Simulation summary

the transition state in the aqueous oxidation of the Si-Ge bond of SiH3-GeH3 (a cluster model of SiGe) by H2O2 with HCl (3 further explicit waters, etchant at 1 mol/L, its parts already together, one-step oxidation; at this point: Si-O forms, Ge-O forms, Si-Ge breaks, O-O breaks and 2 H transfers) was studied in B3LYP-D4/C-PCM, where its Si-Ge distance (bond to the leaving group) equals 2.467 Å, its magnitude of the imaginary frequency equals 451 cm-1, its Si-O distance (forming bond) equals 1.914 Å and its angle between the forming bond and the bond to the leaving group equals 76 degrees. Within r²SCAN+rVV10, a C atom (in CH4Al; bonded to 3 H and Al) of the adsorbed product of the step O-AlMe(OiPr)* → O-AlHMe* + Me2C=O (earlier: AlMe2(OiPr) monomer binds at O-H and loses Me as CH4) on α-cristobalite SiO2(101) with 4.9 single silanols per nm² (coverage 0.61 per nm²) (remark: the product may have lower forms) is found to have a shortest bond length C-H of 1.09 Å, a longest bond length C-H of 1.10 Å, a bond length C-Al of 1.94 Å and a height above the adsorbate-free surface's top heavy atom of 2.3 Å. An O atom (neighbours Zn at 1.93 Å (which has 5 O), Zn at 1.95 Å (4 O), Ga at 2.05 Å (5 O), In at 2.47 Å (4 O); 3.47 Å from the defect) at an O vacancy (charge 0; the missing O was bonded to 1 In, 1 Ga and 1 Zn; nearest metals Ga at 1.5 Å, In at 1.8 Å, Zn at 2.5 Å, Ga at 3.3 Å and Ga at 3.5 Å) in amorphous phase of In-Ga-Zn-O with 1:4:1 cation stoichiometry was studied in DFT-r2SCAN (remark: not checked against measurements; a learned potential made the glass; with the core hole its sign may differ), where its initial-state O 1s binding-energy shift (relative to its element's mean in the defect-free film) equals -0.33 eV and its initial-state O 1s binding-energy shift (relative to the same atom without the defect) equals -0.41 eV. Within r²SCAN with a full core hole, an O atom (neighbours Zn at 1.86 Å (which has 4 O), Zn at 1.88 Å (4 O), Zn at 1.91 Å (4 O)) in amorphous gallium zinc oxide with an atomic Ga:Zn ratio of 1:2 (defect-free, quenched sample 6, 1 eV broadening, energy scale calibrated to ZnO's measured peak) (remark: such values missed their lab check; a learned potential made the glass) is found to have an onset of the O K-edge absorption (where the cross-section reaches 0.25 Mb) of 531.65 eV, a centroid of the O K-edge absorption (over 528 to 548 eV) of 538.63 eV, a peak energy of the O K-edge absorption (1st of 2 peaks) of 535.6 eV and a peak energy of the O K-edge absorption (2nd of 2 peaks) of 538.2 eV.